Q: What does r²SCAN + Boltzmann transport give for Si-terminated fluorite CoSi2(111) roughened by 0.75 monolayer of its own atoms on random lattice sites (mean (n = 2), as-cut d$_{12}$ = 0.77 Å from top layer to next (Co) layer, surface cell A = 147 Å²) (remark: this method missed its lab check on pure metals)?
A: The diffuseness 1 - p of electron scattering (share of drift momentum lost, 0 if specular) is 0.780 and the added resistivity times thickness per surface of a thick film is 14.73 μΩ cm nm.

Q: What does PBEsol on r²SCAN geometries give for 1/6[11$\bar{2}$](111) slip in silicon (Si) (space group Fd$\bar{3}$m) (glide-set plane) (remark: not checked against measurements)?
A: The unstable stacking fault energy (relaxed only along the normal) is 1751 mJ/m² and the fault energy after the whole slip (relaxed only along the normal) is 34.6 mJ/m².

Q: What does HISS give for a Si dangling bond (backed by two Si and one O) with added H near the interface of HfO2/nitrided SiO2 on Si(001) (0.4 Å inside the Si from interface 4, where its bottom (001) surface meets SiO$_2$) (remark: one site in one model; a lower structure may be missing; the same calculation in HSE06 missed its lab check)?
A: The binding energy (positive if bound) relative to a free H atom (charge 0 before and after) is 3.72 eV, the binding energy (positive if bound) relative to a free H atom (Fermi level at the VBM of Si) is 3.38 eV, the binding energy (positive if bound) relative to a free H atom (Fermi level at mid-gap of Si) is 3.72 eV and the binding energy (positive if bound) relative to a free H atom (Fermi level at the CBM of Si) is 3.72 eV.

Q: What does transition-state theory on optB88-vdW//r²SCAN+rVV10 give for H2 adsorbed on amorphous Si3N4 with 4.3 NH2 and 4.3 NH per nm², carrying the product of Ru(dmbd)(CO)3 → Ru(dmbd)(CO)2* + CO (1.16 nm² of surface per supercell) (remark: not checked against measurements; one patch of a glass that a learned potential made; the slab has a lower form)?
A: The log10 of the rate constant of molecular desorption in s⁻¹ (150 °C) is 12.9, the log10 of the rate constant of molecular desorption in s⁻¹ (250 °C) is 13.0, the log10 of the rate constant of molecular desorption in s⁻¹ (350 °C) is 13.0 and the log10 of the rate constant of molecular desorption in s⁻¹ (450 °C) is 13.0.

Q: What does RPBE + defect scattering theory give for off-center N_Al in HfAl (space group Cmcm) (remark: not checked against measurements)?
A: The residual resistivity in the dilute limit (averaged over directions) is 56.7 μΩ cm per at.%.

Task: estimate the r²SCAN+rVV10 result for one Ga atom on free-standing monolayer 1H-MoSe2 with two neighbouring empty Se columns (where it lands).
Answer: Bader charge of Ga 0.34 e, Hirshfeld moment of Ga 0.06 μB, net spin moment 1 μB, shortest Ga-Mo distance 2.39 Å and shortest Ga-Se distance 2.49 Å

Task: estimate the DFT-r2SCAN result for a Si dangling bond (backed by two O and one Si) near the interface of SiO2 on Si(001) (model 2) (0.9 Å into the amorphous SiO2 from interface 1, total charge 0, reaction: Si• + HCl → Si-Cl + H) (remark: one path at one site in one model; a route with other bond changes is lower; only H's modes are counted; not checked against measurements).
Answer: zero-point correction to the forward barrier (with hydrogen) -0.177 eV, zero-point correction to the forward barrier (with deuterium) -0.125 eV, zero-point correction to the reverse barrier (with hydrogen) 0.014 eV, zero-point correction to the reverse barrier (with deuterium) 0.010 eV, zero-point correction to the reaction energy (with hydrogen) -0.190 eV and zero-point correction to the reaction energy (with deuterium) -0.135 eV

Task: estimate the RPBE//rev-vdW-DF2 result for the RuH$_2$ + H → RuH + H$_2$ reaction with all species adsorbed on Ru(0001).
Answer: activation barrier from the separately adsorbed reactants 0.96 eV

Task: estimate the HSE06 on r²SCAN+rVV10 geometries result for polar orthorhombic Pca2₁ HfO$_2$ with an O vacancy at the 180° domain wall on (010) (opposite tetragonal distortion in the two domains, polar layers in registry, Pbca at the wall, q = 0, defect at (0.25, 0.75, 0.25) in the paraelectric parent cell, 3-fold O site, areal defect density 1/(106 Å²)) (remark: not checked against measurements).
Answer: binding energy to the wall (positive if they attract) 0.009 eV and size of its energy difference between the two domains 0.003 eV

Q: What does r²SCAN+rVV10 give for AlMe2Cl adsorbed on chlorinated rutile TiO2(110), with 2.6 terminal Cl and 2.6 bridging Cl per nm² (coverage 0.87 per nm², intact) (remark: not checked against measurements; depends on the slab's thickness; counts from the monomer, though the vapour can be largely dimers; at best metastable, as a reacted form is lower in r2SCAN+rVV10)?
A: The adsorption energy (negative if bound) is -1.70 eV.

Task: estimate the DFT-r2SCAN result for a Zn atom (bonded to 4 O at 1.95 to 2.02 Å) in amorphous InGaZnO$_4$ generated with a cooling rate of 3 K/ps (quenched structure 7, no defects) (remark: such values missed their lab check; a learned potential made the glass).
Answer: quadrupole coupling C_Q of ⁶⁷Zn 9.7 MHz and field-gradient asymmetry η 0.78

Q: What does DD-PBE0 on HSE06 geometries give for interstitial Ti in 4H-silicon carbide (4H polytype, charge +3, spin 1/2, about Cs symmetry, nucleus: C with 4 Si at 1.91 to 2.13 Å and 1 Ti at 1.96 Å, 1.96 Å from the atom with the most spin)?
A: The isotropic ¹³C hyperfine coupling a is -4.27 MHz, the axial ¹³C hyperfine coupling b (A∥ = a + 2b) is -2.07 MHz and the net spin on the atom (in its Voronoi cell) is 0.021 electrons.